First-principles data

## tetragonal AuBGeS₄ (space group I4̄)
MS0 results
hole effective mass (harmonic mean over directions): 1.371 m_0

## hexagonal Co₃Pd (space group P6₃/mmc), spin-parallel state
GGA-PBEsol results
net spin moment: 1.41 μ_B/atom

## Mn2Ag (space group I4/mmm)
DFT-LDA results
remark: not the ground state
net spin moment: 2.29 μ_B/atom

## ZrW2HfC4 (space group C2/m)
MACE-MPA-0 (machine-learned potential) results
G_H: 181.3 GPa
Young's modulus E in the Hill approximation: 462.2 GPa
ν_H: 0.275
polycrystalline longitudinal sound velocity: 6.831 km/s
transverse acoustic velocity v_T in polycrystalline form: 3.807 km/s
Debye temperature from elastic constants: 561.2 K

## orthorhombic V₂NbGe (space group Ama2)
PET-MAD-S 1.6 (machine-learned potential) results
ΔE_f: -0.32 eV atom⁻¹

## monoclinic WCdSe₄ (space group P2/c)
GGA-PBEsol results
ρ: 7.043 g cm⁻³
mean nearest-neighbour distance: 2.460 angstrom
unit cell dimension a: 5.933 angstrom
lattice parameter b: 7.734 angstrom
c lattice constant: 6.293 angstrom
β angle of the conventional unit cell: 91.78 deg

## hexagonal diamond Si (space group P63/mmc)
GGA-PBEsol results
calculated smallest direct gap: 0.964 eV
expt.: Si (Fd-3m): smallest direct gap 3.4 eV (298 K, at Γ)

## Pb2CdSnSe4 (space group Cmmm)
r2SCAN meta-GGA results
remark: doubtful: the gap is so narrow that the bands may be crossed or inverted
calculated energy band gap: 0.02 eV

## monoclinic Nb₂Ca₂O₇ (space group C2/m), -1% (001) biaxial strain
r2SCAN meta-GGA results
calculated smallest direct gap: 4.630 eV

## hexagonal Gd₂O₃, -1.6% (112̄0) biaxial strain
GGA-PBEsol results
remark: doubtful
electron band mass: 3.21 m_0

## monoclinic C₄H₁₀ (space group P2₁/c)
SCC-DFTB+LJ (tight binding) results
remark: doubtful
hole effective mass (harmonic mean over directions): 4.707 m_0

## ScPtPdCu (space group Pmmm)
PET-OMat-S (machine-learned potential) results
lowest zone-center optical phonon frequency (negative if imaginary): 119.5 cm^-1